Computed values

Q: What does DFT-r2SCAN give for Na2Ag2F9 (space group C2)?
A: The heat of formation is -1.7 eV per atom.

Task: estimate the r2SCAN+rVV10 result for Pd2HgTe (space group Fm-3m).
Answer: heat of formation -0.1 eV per atom

Q: What does DFT-HSE06 give for PbCdOCl2 (space group C2/m, no. 12)?
A: The heat of formation is -1.2 eV per atom.

Q: What does DFT-PBE give for CrN (chromium mononitride) (space group P6_3/mmc, no. 194)?
A: The heat of formation is -0.5 eV per atom.
Measurements on CrN (Fm-3m) find a formation enthalpy of -29.8 kcal/mol (298 K).

Q: What does DFT-r2SCAN give for scheelite-type rubidium pertechnetate?
A: The heat of formation is -1.8 eV per atom.

Task: estimate the DFT-r2SCAN result for O (oxygen) (space group C2/m, no. 12).
Answer: heat of formation 0.1 eV per atom

Task: estimate the r2SCAN+rVV10 result for AgCuInGaSe4 (space group I-4).
Answer: heat of formation -0.5 eV per atom

Task: estimate the DFT-HSE06 result for Be3(SO4)2Cl2 (space group Fdd2, no. 43).
Answer: heat of formation -1.8 eV per atom

Task: estimate the HSEsol result for Cs2Ag2ZrS4 (space group C222).
Answer: heat of formation -1.2 eV per atom

Task: estimate the r2SCAN+rVV10 result for lithium gold chloride (Li2AuCl3) (space group C2/m, no. 12).
Answer: heat of formation -1.4 eV per atom

Q: What does DFT-HSE06 give for potassium mercury oxide (K2HgO2) (space group I4/mmm, no. 139)?
A: The heat of formation is -1.0 eV per atom.

Q: What does DFT-r2SCAN give for Eu2HIF2 (space group P-3m1)?
A: The heat of formation is -2.7 eV per atom.

Q: What does DFT-r2SCAN give for the Na-Ba-Ga-Sn compound NaBaGa2Sn2 (space group P6_3/mmc, no. 194) (ISPIN = 1)?
A: The heat of formation is -0.4 eV per atom.

Task: estimate the r2SCAN+rVV10 result for cesium palladium hydride (Cs3PdH3) (space group P4/mmm, no. 123).
Answer: heat of formation -0.3 eV per atom

Q: What does DFT-r2SCAN give for CsFeO2 (space group Ima2)?
A: The heat of formation is -1.8 eV per atom.

Q: What does DFT-PBE give for tantalum nitride (Ta3N4) (space group I-43d, no. 220)?
A: The heat of formation is -0.7 eV per atom.

Q: What does DFT-r2SCAN give for the La-Pt compound LaPt3 (space group P6_3/mmc, no. 194)?
A: The heat of formation is -0.8 eV per atom.

Task: estimate the DFT-r2SCAN result for barium iridium oxide (Ba2IrO4) (space group I4/mmm, no. 139).
Answer: heat of formation -2.1 eV per atom

Task: estimate the DFT-PBE result for neptunium rhodium arsenide (NpRh2As2) (space group I4/mmm, no. 139).
Answer: heat of formation -0.6 eV per atom

Task: estimate the DFT-PBE result for the La-Sn compound La3Sn7 (space group Cmmm, no. 65).
Answer: heat of formation -0.6 eV per atom

Task: estimate the r2SCAN+rVV10 result for NiMn2SbO6 (space group P1).
Answer: heat of formation -1.7 eV per atom

Task: estimate the r2SCAN+rVV10 result for RbNaTiO3 (space group C2/c).
Answer: heat of formation -2.7 eV per atom

Task: estimate the r2SCAN0 result for KH2PO4 (space group Cm).
Answer: heat of formation -2.0 eV per atom
When KH2PO4 (I-42d) is measured, the formation enthalpy is -362.7 kcal/mol (298 K).

Task: estimate the r2SCAN+rVV10 result for barium copper technetium oxide (Ba2CuTcO5) (space group Pmmm, no. 47).
Answer: heat of formation -2.2 eV per atom